r²SCAN predicts that Ni2Pt3 in P-1 has a highest magnetic moment on any atom of 1.05 Bohr magnetons, a spontaneous magnetization of 0.49 T, an unsigned degree of spin polarisation at E$_F$ of 58 % and an energy of the lowest non-ferromagnetic order relative to the ferromagnetic state of 33 meV per magnetic atom. r²SCAN gives Ni$_5$Fe$_6$SiO$_{16}$ in P2/m a highest magnetic moment on any atom of 3.83 Bohr magnetons, a spontaneous magnetization of 0.00 T and an energy of the lowest non-ferromagnetic order relative to the ferromagnetic state of -249 meV per magnetic atom. r2SCAN+U gives Mg$_7$VO$_8$ in P4/mmm a highest magnetic moment on any atom of 2.16 Bohr magnetons, a spontaneous magnetization of 0.00 T and an energy of the lowest non-ferromagnetic order relative to the ferromagnetic state of -214 meV per magnetic atom. r2SCAN+rVV10 predicts that Cr$_2$SnBi$_4$ in P2$_1$/m has a highest magnetic moment on any atom of 3.15 Bohr magnetons, a spontaneous magnetization of 0.00 T and an unsigned degree of spin polarisation at E$_F$ of 0.00 %.